Calculated properties

With HISS, we obtain for TaPt2Al (space group P4/mmm) an elastic stiffness coefficient c44 of 144.7 GPa.
Calculations on TlGaCl6 (space group R-3) with PET-MAD-S 1.6 (machine-learned potential) yield an elastic stiffness coefficient c44 of 21.64 GPa, a largest normal-mode wavenumber at the simulation cell's Brillouin-zone center of 300.6 cm^-1, a νH of 0.267, a polycrystalline longitudinal sound velocity of 3.686 km/s, a vt (polycrystal) of 2.078 km/s and a Debye temperature derived from elastic moduli of 240.4 K.
With PET-MAD-S 1.6 (machine-learned potential), we obtain for BaLu2As2 (space group I4/mmm) an elastic stiffness coefficient c44 of 9.55 GPa, a νH of 0.345, a polycrystalline longitudinal sound velocity of 2.826 km/s, a vt (polycrystal) of 1.375 km/s and a Debye temperature derived from elastic moduli of 149.9 K.
With MACE-MPA-0 (machine-learned potential), we obtain for CuGeP2 (space group I-42d) an elastic stiffness coefficient c44 of 40.59 GPa and a νH of 0.324.
Calculations on Ti4TaCu3 (space group P4/mmm) with DFT-PBEsol yield an elastic stiffness coefficient c44 of 60.17 GPa, a νH of 0.393, a polycrystalline longitudinal sound velocity of 4.846 km/s, a vt (polycrystal) of 2.037 km/s and a Debye temperature derived from elastic moduli of 280.4 K.
Calculations on BaGe3Si (space group I4mm) with PET-MAD-S 1.6 (machine-learned potential) (remark: doubtful: it relaxed to a cell whose proportions differ from the given one's by over 8%) yield an elastic stiffness coefficient c44 of 6.35 GPa, a νH of 0.405, a polycrystalline longitudinal sound velocity of 3.287 km/s, a vt (polycrystal) of 1.313 km/s and a Debye temperature derived from elastic moduli of 156.0 K.
With DFT (LDA), we obtain for MgLaYAl (space group F-43m) an elastic stiffness coefficient c44 of 53.81 GPa, a νH of 0.249, a polycrystalline longitudinal sound velocity of 4.587 km/s, a vt (polycrystal) of 2.651 km/s and a Debye temperature derived from elastic moduli of 299.1 K.
Calculations on NaLiTe (space group P-62m) with MACE-MPA-0 (machine-learned potential) yield an elastic stiffness coefficient c44 of 17.14 GPa, a νH of 0.203, a polycrystalline longitudinal sound velocity of 3.744 km/s, a vt (polycrystal) of 2.284 km/s and a Debye temperature derived from elastic moduli of 257.2 K.